First-principles data

Compound  Space group  Theory  Remark  ΔE_f [eV atom⁻¹]
MoPd3Se8  R-3  HSE06  doubtful: a missing or small moment may come from starting with too little spin, or none  -0.29
HfTiNbMn3  I4/mmm  revTPSS  doubtful: it includes the strain energy of another functional's geometry  -0.15
ordered Mg2.5Zn0.5Ag2  P4/mmm  PET-OMat-S (machine-learned potential)  -  -0.22
RuSn5Pb3  P-62m  PBEsol  -  -0.02
BaLa2O2  I4/mmm  WC  doubtful: it relaxed to a cell whose proportions differ from the given one's by over 8%  -2.25
ScMo5  Cmmm  MACE-MPA-0 (machine-learned potential)  -  0.01
ZrTe3  P2_1/m  rMS-RPBEl  doubtful: it includes the strain energy of another functional's geometry  -0.75
InPd4Bi2Sb  Imm2  PET-MAD-S 1.6 (machine-learned potential)  -  -0.38
YNi4Ga2Al  R-3m  HSE06  doubtful: it includes the strain energy of another functional's geometry  -0.55
Ba2SnSiS6  C2  HSE06  -  -1.31
Ta3WMo2  P4/mmm  GAM  doubtful: it includes the strain energy of another functional's geometry  -0.13
LaY4Se5  R-3m  PET-OMAD-S (machine-learned potential)  -  -1.86